First-principles data

crystal & case & method & remark & result \\
\hline
H/Si(111) at a coverage of one H on every top-layer Si atom & etch step (*Si)3Si(OH) + HF(g) → (*Si)2SiF(OH) + *SiH (HF breaking the Si-Si back bond), 1.15 nm² supercell & HSE06-D3(BJ)//r²SCAN+rVV10 & its k-points omit Γ, so the gap may be too wide & theoretical HOMO–LUMO gap of the thin slab before the step, including surface states 1.84 eV; vacuum-aligned HOMO level of the starting slab -5.22 eV; lowest unoccupied orbital energy of the initial slab on the absolute vacuum scale -3.38 eV; theoretical electronic band gap of the thin slab in the transition structure, with surface states included 1.88 eV; theoretical band gap of the thin slab with adsorbed products, including surface states 1.91 eV \\
amorphous SiO2 with 4.1 OH per nm² & etch step (*O)SiF3 + HCl(g) + NH3(g) → *OH + NH3(g) + SiClF3(g) (HCl breaking the last Si-O back bond, with NH3 as the proton's relay; once the site has reacted with 2 HF), at the Si that starts bonded to F at 1.56, F at 1.57, F at 1.57 and O at 1.60 Å, whose 1.60 Å bond breaks, 1.45 nm² cell & HSE06-D3(BJ)//r²SCAN+rVV10 & one patch of a glass that a learned potential made; one site of one small amorphous model; the surface is metastable, as it has a lower form & theoretical HOMO–LUMO gap of the thin slab before the step, including surface states 7.52 eV; vacuum-aligned HOMO level of the starting slab -9.15 eV; lowest unoccupied orbital energy of the initial slab on the absolute vacuum scale -1.62 eV; theoretical HOMO–LUMO gap of the thin slab after the step (including surface states, any gaseous product removed) 7.53 eV; E$_{HOMO}$ − E$_{vac}$ of the slab (after the step, any gaseous product desorbed) -8.93 eV; lowest unoccupied energy level of the slab relative to vacuum after the reaction step and removal of any gaseous product -1.40 eV \\